Calculated properties

gaseous SnH2F, name: fluorodihydridotin / binary-encounter-Bethe (BEB) theory on G0W0 levels//ωB97X-D3(BJ) (remark: not checked against measurements) / total ionization cross section at an incident electron energy of 70 eV 5.79 Å² / total ionization cross section at an incident electron energy of 100 eV 5.63 Å² / total ionization cross section at an incident electron energy of 200 eV 4.51 Å² / total ionization cross section at an incident electron energy of 500 eV 2.68 Å² / total ionization cross section at an incident electron energy of 1000 eV 1.63 Å²
gaseous BH(NH2)2, name: diaminoborane / binary-encounter-Bethe (BEB) theory on G0W0 levels//ωB97X-D3(BJ) (remark: not checked against measurements) / total ionization cross section at an incident electron energy of 70 eV 7.84 Å² / total ionization cross section at an incident electron energy of 100 eV 7.67 Å² / total ionization cross section at an incident electron energy of 200 eV 6.13 Å² / total ionization cross section at an incident electron energy of 500 eV 3.62 Å² / total ionization cross section at an incident electron energy of 1000 eV 2.20 Å²
gaseous CH3CHF, name: 1-fluoroethyl radical / binary-encounter-Bethe (BEB) theory on G0W0 levels//ωB97X-D3(BJ) (remark: not checked against measurements) / total ionization cross section at an incident electron energy of 70 eV 6.35 Å² / total ionization cross section at an incident electron energy of 100 eV 6.42 Å² / total ionization cross section at an incident electron energy of 200 eV 5.39 Å² / total ionization cross section at an incident electron energy of 500 eV 3.31 Å² / total ionization cross section at an incident electron energy of 1000 eV 2.04 Å²
gaseous InEt2(hmds), name: (bis(trimethylsilyl)amido)diethylindium (INCA-1) / binary-encounter-Bethe (BEB) theory on G0W0 levels//ωB97X-D3(BJ) (remark: not checked against measurements) / total ionization cross section at an incident electron energy of 70 eV 46.0 Å² / total ionization cross section at an incident electron energy of 100 eV 44.2 Å² / total ionization cross section at an incident electron energy of 200 eV 34.6 Å² / total ionization cross section at an incident electron energy of 500 eV 20.1 Å² / total ionization cross section at an incident electron energy of 1000 eV 12.2 Å²
gaseous Pt(CO)3(NH3), name: amminetricarbonylplatinum / binary-encounter-Bethe (BEB) theory on G0W0 levels//ωB97X-D3(BJ) (remark: not checked against measurements) / total ionization cross section at an incident electron energy of 70 eV 19.7 Å² / total ionization cross section at an incident electron energy of 100 eV 19.7 Å² / total ionization cross section at an incident electron energy of 200 eV 16.3 Å² / total ionization cross section at an incident electron energy of 500 eV 9.94 Å² / total ionization cross section at an incident electron energy of 1000 eV 6.12 Å²
gaseous SnMe3(CH2SiMe3), name: trimethyl(trimethylsilylmethyl)tin / binary-encounter-Bethe (BEB) theory on G0W0 levels//ωB97X-D3(BJ) (remark: not checked against measurements) / total ionization cross section at an incident electron energy of 70 eV 30.6 Å² / total ionization cross section at an incident electron energy of 100 eV 29.1 Å² / total ionization cross section at an incident electron energy of 200 eV 22.3 Å² / total ionization cross section at an incident electron energy of 500 eV 12.7 Å² / total ionization cross section at an incident electron energy of 1000 eV 7.58 Å²
gaseous NiCl2(NCMe), name: (acetonitrile)dichloronickel / binary-encounter-Bethe (BEB) theory on G0W0 levels//ωB97X-D3(BJ) (remark: not checked against measurements) / total ionization cross section at an incident electron energy of 70 eV 16.0 Å² / total ionization cross section at an incident electron energy of 100 eV 15.9 Å² / total ionization cross section at an incident electron energy of 200 eV 13.3 Å² / total ionization cross section at an incident electron energy of 500 eV 8.23 Å² / total ionization cross section at an incident electron energy of 1000 eV 5.13 Å²
gaseous InBrI, name: bromoiodoindium / binary-encounter-Bethe (BEB) theory on G0W0 levels//ωB97X-D3(BJ) (remark: not checked against measurements) / total ionization cross section at an incident electron energy of 70 eV 14.2 Å² / total ionization cross section at an incident electron energy of 100 eV 13.2 Å² / total ionization cross section at an incident electron energy of 200 eV 9.98 Å² / total ionization cross section at an incident electron energy of 500 eV 5.75 Å² / total ionization cross section at an incident electron energy of 1000 eV 3.47 Å²
gaseous IO, name: iodine monoxide / binary-encounter-Bethe (BEB) theory on G0W0 levels//ωB97X-D3(BJ) (remark: not checked against measurements) / total ionization cross section at an incident electron energy of 70 eV 6.41 Å² / total ionization cross section at an incident electron energy of 100 eV 6.18 Å² / total ionization cross section at an incident electron energy of 200 eV 4.86 Å² / total ionization cross section at an incident electron energy of 500 eV 2.83 Å² / total ionization cross section at an incident electron energy of 1000 eV 1.71 Å²
gaseous HfPhCl3, name: trichloro(phenyl)hafnium / binary-encounter-Bethe (BEB) theory on G0W0 levels//ωB97X-D3(BJ) (remark: not checked against measurements) / total ionization cross section at an incident electron energy of 70 eV 28.0 Å² / total ionization cross section at an incident electron energy of 100 eV 27.0 Å² / total ionization cross section at an incident electron energy of 200 eV 21.0 Å² / total ionization cross section at an incident electron energy of 500 eV 12.1 Å² / total ionization cross section at an incident electron energy of 1000 eV 7.31 Å²
gaseous WCl5(SMe2), name: pentachloro(dimethyl sulfide)tungsten / binary-encounter-Bethe (BEB) theory on G0W0 levels//ωB97X-D3(BJ) (remark: not checked against measurements) / total ionization cross section at an incident electron energy of 70 eV 33.0 Å² / total ionization cross section at an incident electron energy of 100 eV 31.5 Å² / total ionization cross section at an incident electron energy of 200 eV 24.2 Å² / total ionization cross section at an incident electron energy of 500 eV 13.8 Å² / total ionization cross section at an incident electron energy of 1000 eV 8.28 Å²